First-principles data

HSE06 on r²SCAN geometries run on low-density a-InGaZnO4 model with ρ = 4.75 g·cm⁻³, In atom (neighbours O at 2.05, 2.13 and 2.16 Å; nearest metal Zn at 3.02 Å; 2.11 Å from the defect) with the most spin in its sphere at an O vacancy (charge +1; the missing O was bonded to 2 In and 1 Zn; nearest metals In at 2.1 Å, Zn at 2.4 Å, Zn at 2.8 Å, Zn at 3.7 Å and Ga at 4.0 Å) (remark: not checked against measurements; a learned potential made the glass; this method's Ga and In couplings were 30 to 70% too small in two measured radicals; the isotropic part lacks core polarization; this form is never the stable one in HSE06) finished: isotropic ¹¹⁵In hyperfine coupling = 7194 MHz, principal ¹¹⁵In hyperfine value (smallest in size) = 7093 MHz, principal ¹¹⁵In hyperfine value (middle in size) = 7093 MHz, principal ¹¹⁵In hyperfine value (largest in size) = 7397 MHz